Simulation summary

Calculations on P on Si's site next to P on Si's site in beta-Si3N4 [P63/m] (charge -1, spin 1/2, about C1 symmetry) with PBEsol on HSE06 geometries (remark: this charge is never the stable one) yield a total net spin on nitrogen atoms of 0.34 electrons, a total net spin on phosphorus atoms of 0.53 electrons and a total net spin on silicon atoms of 0.13 electrons.

Calculations on V(O)-V(O) in sinoite (N2OSi2) (charge +1, spin 1/2, about Cs symmetry) with DD-PBE0 on HSE06 geometries (remark: this charge is never the stable one) yield a total net spin on nitrogen atoms of 0.34 electrons, a total net spin on oxygen atoms of 0.02 electrons and a total net spin on silicon atoms of 0.63 electrons.